First-principles data

pristine α-Al<sub>2</sub>O<sub>3</sub>(0001), F atom (bonded to S; F-S 1.60 Å) of intact adsorbed SF4, at a coverage of 0.73/nm² by r2SCAN ΔSCF on r2SCAN+rVV10 geometries (remark: its lab check passed, but had no case like this; partly dissociated, with a bond stretched by over 18%; at best metastable, as a reacted form is lower; less sure, as electrons probably drifted into a level that the hole pulls down) => E<sub>B</sub>(F 1s) (adsorbate-free surface E<sub>vac</sub> = 0, calibrated to one experimental line) 692.62 eV
bare monoclinic HfO2(-111), F atom (bonded to Hf of the surface) of reacted CF2 (split into CF (on Hf and O) and F (on Hf)), coverage 0.76 per nm² by PBEsol ΔSCF on r2SCAN+rVV10 geometries (remark: its lab check passed, but had no case like this; other products may be lower) => E<sub>B</sub>(F 1s) (adsorbate-free surface E<sub>vac</sub> = 0, calibrated to one experimental line) 688.99 eV